Computed values

formula & symmetry & system & measured & method & remark & result \\
\hline
Sc3As2S & Immm, No. 71 & - & - & PET-MAD-S 1.6 (machine-learned potential) & - & average volume per atom 20 Å³/atom \\
LaPdGaAl(11-20) & R3m, No. 160 & 8.5 Å film & - & BLYP & doubtful: it includes the strain energy of another functional's geometry & E_surf 0.8 J m-2 \\
Zr8Sn & - & (110) film, about 14 Å thick ({100} on the underlying cubic axes) & - & HSE06 hybrid DFT & - & WF 3.9 eV \\
Sc4PdAg3(1 1 0) & P4/mmm, No. 123 & 4.7 Å film & - & DFT (PBEsol) & - & E_surf 1.3 J m-2 \\
SnS2 & R-3m, No. 166 & Ge_Sn defect (site 1 of 2), 1 in 12 & undoped SnS2 (hexagonal, P-3m1): band gap = 2.3 eV & SCAN+rVV10 & - & theoretical largest gap near EF 1.340 eV; theoretical HOMO-LUMO gap 1.340 eV \\
Cu2ZrS3 & P21/m, No. 11 & sheet, 3 layers & - & HISS & - & ionisation energy 6.3 eV \\
Hf5Te4 & I4/m & (110) surface, 15.0 Å film & - & DFT (PBEsol) & - & N(E) within ~0.2 eV of EF 0.530 states/eV per atom \\
Au3Sn2Bi2 & C2/m, No. 12 & - & - & BEEF-vdW & - & N(E) within ~0.2 eV of EF 0.397 states/eV per atom \\
ScV4Ru5 & P4/mmm & (110) surface, 8.5 Å film & - & DFT (PBEsol) & - & theoretical Eg 0.0 eV \\
HfTiSi & P-62m & (10-10) surface, 18.0 Å film & - & OFR2 & - & N(E) within ~0.2 eV of EF 0.758 states/eV per atom \\
Cs2Zn2STe2(0 1 0) & C2/m, No. 12 & 11.0 Å film & - & HSEsol & - & theoretical Eg 2.7 eV \\
SnGe4S2Se3(11-20) & R3m, No. 160 & 7.8 Å film & - & DFT (PBEsol) & doubtful: the cells may differ in a second way, such as a distortion that only some of them made, so their differences needn't come from the stated change & ionisation energy 4.8 eV \\